{"formula": "2H-tantalum ditelluride", "xc": "rVV10", "electronic density of states near the Fermi level (within about 0.2 eV) [states/eV per atom]": 1.000}